{"compound": "N on O's site near the interface of amorphous Al2O3 on amorphous InGa3Zn2O8", "system": "6.3 Å into the amorphous InGa3Zn2O8 from interface 1", "method": "HSE", "remark": "one site in one model; includes a wider rearrangement of the stack; an unsure charge correction; this method missed its lab check", "(+5/+4) charge transition level above the a-InGa3Zn2O8 VBM [eV]": 1.84}
{"compound": "N_O point defect close to the interface of amorphous HfO2 on amorphous InGa3Zn2O8", "system": "mixed Ga/Hf/Zn coordination (1/1/1), 0.6 Å inside a-InGa3Zn2O8 from interface 1", "method": "r²SCAN", "remark": "one site in one model; a metastable level in HSE06; the glass itself may hold the carrier; the same calculation in HSE06 missed its lab check", "(0/-1) charge transition level above the a-InGa3Zn2O8 VBM [eV]": 1.62}